r2SCAN + T-matrix and Boltzmann transport gives an iron substitutional on aluminum in sapphire (Al2O3) (orientation-averaged, defect charge +1, spin moment 2 μB, concentration 1·10²⁰ cm⁻³, neglecting scattering by free electrons and holes) (remark: this method missed its lab check on dopants that give free carriers; the defect's scattering is probably a little low; leaves out scattering by the defect's spin or reorientation; the change in the bonds probably reaches beyond the atoms calculated) a lattice thermal conductivity suppression (1 − κL/κL,0) at 300 K of 10 % and a 300 K thermal resistivity rise due to defects of 2.9 m K/kW.

r2SCAN+rVV10 gives a wurtzite Al0.67Sc0.33N(0001) film sandwiched between two Mo(110) electrodes under short-circuit boundary conditions (8 cation planes thick, ordered alloy with zigzag chains of the rarer cation, bcc Mo strained to fit the film, abrupt single-domain model, polarized from bottom to top, with one N vacancy in the layer of cation plane 6 from the bottom, one per 83 Å², neutral cell, planes counted from the interface that the polarization points away from) (remark: not checked against measurements) an out-of-plane polar shift between the cation and anion sublattices at cation layer 7 of 0.56 Å and an out-of-plane polar shift between the cation and anion sublattices at cation layer 8 of 0.59 Å.

r2SCAN on r2SCAN+rVV10 geometries predicts that an F atom (in F2N; bonded to N; one of 2 alike) of reacted NF3 (split into F2N (on Ge) and F (on Ge)) on (2×1)-reconstructed Ge(100) surface with one Ge–OH and one Ge–H per dimer, all Ge–OH on the same side of the row (0.78 nm⁻² coverage) (remark: other products may be lower; less sure, as electrons probably drifted into a level that the hole pulls down) has a F Bader charge (core-hole state, incl. hole charge) of 0.14 e and an adsorbate's uptake of Bader electrons in response to core ionisation (overstates the charge transfer) of 0.41.

rev-vdW-DF2//r2SCAN+rVV10 gives the reaction O-Ni(acac)* + N2H4 → O-Ni(NHNH2)* + Hacac (co-reactant's ligand exchange; following O-H* + Ni(acac)2 → O-Ni(acac)* + Hacac; the grafted Ni is bonded to one O and one OH of the surface) on alpha-cristobalite SiO2 (101) surface, single silanol coverage 4.9 /nm² (cell cross-section 1.63 nm² parallel to the surface) (remark: r2SCAN+rVV10 missed its lab check on barriers; a spin crossing wasn't calculated) a forward activation energy, maximum minimum-to-transition-state rise of 1.24 eV, an ETS − E(separated reactants) of -0.66 eV, an activation energy of the reverse step, largest rise from a minimum to a saddle of 0.15 eV and an overall reaction barrier, maximum energy rise from any state to a subsequent state, including product desorption of 2.20 eV.